crystal & symmetry & case & method & remark & result & experimental value \\
\hline
Al2 As1 P1 & P$\bar{4}$m2, no. 115 & neutral Al-site vacancy (V$_{Al}$), pure-element reservoirs, 32-atom supercell & GGA-PBEsol & - & defect formation energy 4.6 eV & - \\
Ge3 N8 Si3 & C2, no. 5 & - & GGA-PBEsol & - & polycrystalline P-wave velocity 9.094 km/s; S-wave velocity of the polycrystalline material 5.073 km/s; Debye temperature derived from elastic moduli 769.7 K & - \\
Cl2 I1 Li3 & I4/mmm, no. 139 & (110) slab, 13.7 Å slab & GGA-PBEsol & - & electron affinity 1.5 eV & - \\
Mn2 O7 P1 V1 & Cm, no. 8 & - & WC & doubtful: it includes the strain energy of another functional's geometry & formation energy per atom -2.2 eV atom⁻¹ & - \\
NiAs-type MgTe & P63/mmc & (10-10) surface, 10.9 Å film & PBE+D4 & - & ionisation energy 5.6 eV & - \\
AlGaAs2 & Cm & (010) surface, 9.9 Å film & r²SCAN & - & ionisation energy 5.5 eV & - \\
Hf1 S1 Se1 & P$\bar{3}$m1, no. 164 & two-dimensional structure, 3L & DFT-LDA & - & electron affinity 5.4 eV & - \\
O2 Sn1 & P6$_{3}$mc, no. 186 & two-dimensional structure, 1L & r2SCAN+D3(BJ) & - & average distance from each atom to its closest neighbor 2.095 Å; thickness t measured between outermost atomic centres 1.992 Å; unit-cell parameter a 3.192 Å & - \\
InAl3As4 & Cm & Zn substituting for Al (site 1 of 3), 16.7% Zn & GGA-PBEsol & - & calculated max. energy gap near E$_{F}$ 1.088 eV; calculated energy gap between occupied and unoccupied states 0.000 eV & - \\
C1 N1 Zr2 & R$\bar{3}$m, no. 166 & - & GGA-PBE & - & mean atomic volume 13 Å³ per atom & - \\
PtS & P42/mmc & neutral S-on-Pt antisite, under -0.75% of biaxial strain in the (001) plane, 32-atom cell, S-rich & GGA-PBEsol & - & defect formation energy 0.4 eV & - \\
Mg2 S1 Se1 & Cm, no. 8 & neutral Se-site vacancy (V$_{Se}$) (site 2 of 3), pure-element reservoirs, 36-atom supercell & PET-OMat-S (machine-learned potential) & - & defect formation energy 3.9 eV & - \\
rock-salt TiN & Fm$\bar{3}$m, no. 225 & N-site C (C$_{N}$), substitution level 1/16 & DFT-LDA & doubtful: it includes the strain energy of another functional's geometry & substitutional energy 2.4 eV & - \\
Mo1 S1 Se1 Te2 W1 & Pmn2$_{1}$, no. 31 & - & PET-OMAD-S+D3(BJ) (machine-learned potential) & - & G$_{Hill}$ 40.49 GPa; E$_{Hill}$ 102.2 GPa; highest Γ-point phonon frequency of the simulation cell 406.4 cm⁻¹; ΔH$_{mix}$ relative to WMoSSe$_{3}$ (Pmn21) and WMoSTe$_{3}$ (Pmn21) -19.04 meV per atom; Voigt-Reuss-Hill Poisson ratio ν$_{VRH}$ 0.262 & - \\
GeSi3C & Cm & (010) surface, 5.3 Å film & GGA-PBEsol & - & workfunction 4.8 eV & - \\
Bi1 Li3 & P6$_{3}$/mmc, no. 194 & - & GGA-PBE & - & unit-cell parameter a 4.800 Å; lattice parameter c 8.526 Å; density 4.487 g/cm3; average distance from each atom to its closest neighbor 2.769 Å; closest atom–atom distance 2.766 Å & Bi1 Li3 (Fm-3m): density 5.03 g/cm³ (X-ray density) \\